Simulation summary

r2SCAN+rVV10 with HSE06 band edges run on tetragonal Ag1 Cu2 Se4 Ta1 (P-42m), Cu_Ta defect (remark: further charges may be stable) finished: unpaired electrons (charge +1) = 1, unpaired electrons (charge 0) = 2, unpaired electrons (charge -1) = 3, unpaired electrons (charge -2) = 2, unpaired electrons (charge -3) = 1
r2SCAN+rVV10 run on BaSnSiSe4 (P21/m), (10-1) surface, ending in Sn over Se, from the bulk band edges finished: electron affinity = 2.83 eV
r2SCAN with HSE06 band edges run on pseudobrookite-type magnesium dititanate, N_O defect, site 8f at 0 0.31 0.06, in the growth that favours it most finished: formation energy with Fermi level in mid gap = 2.25 eV
r2SCAN with HSE06 band edges run on X2-lutetium orthosilicate, Lu_i defect finished: emission width at 300 K (hole capture at charge +2) = 0.65 eV
r2SCAN+rVV10 run on AgCd2InSe4 (I-42m), (110) surface, ending in Cd2Se2 over AgInSe2, from the bulk band edges finished: ionization potential = 5.83 eV
DFT (r2SCAN) run on CoIr3 (C2/m), (100) surface, ending in CoIr over 2 Ir finished: work function = 5.15 eV
r2SCAN with HSE06 band edges run on orthorhombic yttrium orthocobaltite (Pnma), H_i defect (remark: further charges may be stable) finished: unpaired electrons (charge +1) = 0.00, unpaired electrons (charge 0) = 1
r2SCAN with HSE06 band edges run on orthorhombic caesium hydroxide (Pnma), v_O defect (remark: further charges may be stable) finished: transition level above valence band (+2/0) = 2.89 eV, transition level below conduction band (+2/0) = 2.54 eV